Computed values

AgMnOTe (P4/nmm, No. 129) / DFT-r2SCAN / absorption of a small sphere in water (400 to 700 nm): 10 μm²/μm³ / absorption of a small sphere in water (700 to 1350 nm): 20 μm²/μm³
Pd2Pt5Cu2 (C2/m) / DFT-r2SCAN / absorption of a small sphere in water (400 to 700 nm): 14 μm²/μm³ / absorption of a small sphere in water (700 to 1350 nm): 2.5 μm²/μm³
Mg3Ag2Zn4 (C2/m, No. 12) / DFT-r2SCAN / absorption of a small sphere in water (400 to 700 nm): 8.3 μm²/μm³ / absorption of a small sphere in water (700 to 1350 nm): 2.9 μm²/μm³
Sc6Cu5Si (Cmmm, No. 65) / DFT-r2SCAN / absorption of a small sphere in water (400 to 700 nm): 21 μm²/μm³ / absorption of a small sphere in water (700 to 1350 nm): 9.4 μm²/μm³
HfTiAg4 (P4/mmm) / DFT-r2SCAN / absorption of a small sphere in water (400 to 700 nm): 18 μm²/μm³ / absorption of a small sphere in water (700 to 1350 nm): 4.8 μm²/μm³
Zr4Cu2C (Fd-3m, No. 227) / DFT-r2SCAN / absorption of a small sphere in water (400 to 700 nm): 15 μm²/μm³ / absorption of a small sphere in water (700 to 1350 nm): 6.0 μm²/μm³
Nb2RhPd6 (C2/m, No. 12) / DFT-r2SCAN / absorption of a small sphere in water (400 to 700 nm): 9.0 μm²/μm³ / absorption of a small sphere in water (700 to 1350 nm): 3.5 μm²/μm³
CeS2 (Pnma, No. 62) / DFT-r2SCAN / absorption of a small sphere in water (400 to 700 nm): 3.3 μm²/μm³ / absorption of a small sphere in water (700 to 1350 nm): 0.86 μm²/μm³
Ir4PtAl5 (P4/mmm, No. 123) / DFT-r2SCAN / absorption of a small sphere in water (400 to 700 nm): 20 μm²/μm³ / absorption of a small sphere in water (700 to 1350 nm): 5.8 μm²/μm³
La4IrNSe2 (P2/m) / r2SCAN+rVV10 / absorption of a small sphere in water (400 to 700 nm): 6.6 μm²/μm³ / absorption of a small sphere in water (700 to 1350 nm): 9.3 μm²/μm³
Sc2ZrAl (I4/mmm) / DFT-r2SCAN / absorption of a small sphere in water (400 to 700 nm): 17 μm²/μm³ / absorption of a small sphere in water (700 to 1350 nm): 4.9 μm²/μm³
AgAu4Zn3 (P4/mmm, No. 123) / DFT-r2SCAN / absorption of a small sphere in water (400 to 700 nm): 22 μm²/μm³ / absorption of a small sphere in water (700 to 1350 nm): 1.1 μm²/μm³
MgCuAu4Al2 (R-3m, No. 166) / DFT-r2SCAN / absorption of a small sphere in water (400 to 700 nm): 13 μm²/μm³ / absorption of a small sphere in water (700 to 1350 nm): 3.6 μm²/μm³
Hf2ZnAl (Amm2) / DFT-r2SCAN / absorption of a small sphere in water (400 to 700 nm): 18 μm²/μm³ / absorption of a small sphere in water (700 to 1350 nm): 6.9 μm²/μm³
Ca3PtIn5 (P-62m, No. 189) / DFT-r2SCAN / absorption of a small sphere in water (400 to 700 nm): 19 μm²/μm³ / absorption of a small sphere in water (700 to 1350 nm): 4.0 μm²/μm³
TiVWMo3 (P2_1/m, No. 11) / DFT-r2SCAN / absorption of a small sphere in water (400 to 700 nm): 10 μm²/μm³ / absorption of a small sphere in water (700 to 1350 nm): 3.7 μm²/μm³